DFT results

Task: estimate the ωB97M-V/SMD//B3LYP-D4 result for the third intermediate in the aqueous cleavage of the Ge-O bond of GeF3-OSi(OH)3 (a cluster model of a silicate of Ge) by HF (3 further explicit waters, etchant at 1 mol/L, associative path; at this point: adduct).
Answer: Ge-O Wiberg bond order (bond to the leaving group) 0.43, intrinsic atomic orbital charge on the central Ge 1.87 e and intrinsic atomic orbital charge on the leaving O -0.86 e